{"compound": "GaAlB2As4", "space_group": "No. 82", "method": "hybrid DFT (HSE06)", "theoretical band-gap energy [eV]": 1.55}
{"compound": "monoclinic As2Te3", "method": "hybrid DFT (HSE06)", "theoretical band-gap energy [eV]": 0.76, "expt.": "band gap = 1.0 eV (298 K)"}
{"compound": "InSnTe2", "space_group": "No. 166", "method": "rev-vdW-DF2", "theoretical band-gap energy [eV]": 0.00}
{"compound": "Hg3MoO4", "space_group": "P2/c", "method": "hybrid DFT (HSE06)", "theoretical band-gap energy [eV]": 1.31}
{"compound": "Bi2HfO4S", "space_group": "P4/mmm", "method": "hybrid DFT (HSE06)", "theoretical band-gap energy [eV]": 1.61}
{"compound": "MgBe2Sc2Ti2O10", "space_group": "No. 14", "method": "hybrid DFT (HSE06)", "theoretical band-gap energy [eV]": 4.91}
{"compound": "SmAl2C2", "space_group": "No. 164", "method": "DFT (r2SCAN)", "remark": "4f levels left out", "theoretical band-gap energy [eV]": 0.00}
{"compound": "InSb2S4Cl", "space_group": "No. 12", "method": "hybrid DFT (HSE06)", "theoretical band-gap energy [eV]": 1.99}
{"compound": "AlSi3C3N", "space_group": "No. 156", "method": "DFT (r2SCAN)", "theoretical band-gap energy [eV]": 3.04}
{"compound": "CsBaAsSe4", "space_group": "Pnma", "method": "hybrid DFT (HSE06)", "theoretical band-gap energy [eV]": 1.14}
{"compound": "ordered Mg0.75Cd0.25Po", "space_group": "No. 215", "method": "r2SCAN+rVV10", "theoretical band-gap energy [eV]": 1.22}
{"compound": "1T-NbTe2", "space_group": "No. 164", "method": "vdW-DF-cx", "theoretical band-gap energy [eV]": 0.00, "expt.": "NbTe2 (C2/m): band gap = 0 eV (a metal, no gap)"}
{"compound": "Co3Ga3O8", "space_group": "R-3m", "method": "hybrid DFT (HSE06)", "theoretical band-gap energy [eV]": 1.21}
{"compound": "ZnBe2Te3", "space_group": "No. 44", "method": "G0W0 with spin-orbit coupling", "theoretical band-gap energy [eV]": 2.86}
{"compound": "ordered GaSb0.5As0.5", "space_group": "No. 122", "method": "hybrid DFT (HSE06)", "theoretical band-gap energy [eV]": 1.07, "expt.": "GaSb0.5As0.5 (alloy, F-43m): band gap = 0.81 eV"}
{"compound": "Y3AlO", "space_group": "Pm-3m", "method": "DFT (r2SCAN)", "theoretical band-gap energy [eV]": 0.00}
{"compound": "orthorhombic perovskite LaInO3", "method": "TASK", "theoretical band-gap energy [eV]": 4.47}
{"compound": "Sc2Sn3Te6", "space_group": "No. 12", "method": "hybrid DFT (HSE06)", "theoretical band-gap energy [eV]": 0.74}
{"compound": "Au3NbTe4", "space_group": "No. 3", "method": "hybrid DFT (HSE06)", "theoretical band-gap energy [eV]": 0.00}
{"compound": "LiInGaAsTe2", "space_group": "No. 44", "method": "DD-r2SCANH with spin-orbit coupling", "theoretical band-gap energy [eV]": 1.33}
{"compound": "TeSe2", "space_group": "C2", "method": "hybrid DFT (HSE06)", "theoretical band-gap energy [eV]": 1.17}
{"compound": "BaAgP3", "space_group": "No. 19", "method": "DFT (r2SCAN)", "theoretical band-gap energy [eV]": 1.10}
{"compound": "Tl2GaTi(AsO4)3", "space_group": "No. 198", "method": "hybrid DFT (HSE06)", "theoretical band-gap energy [eV]": 4.25}
{"compound": "ScSb(BO3)2", "space_group": "No. 148", "method": "G0W0 with spin-orbit coupling", "theoretical band-gap energy [eV]": 5.08}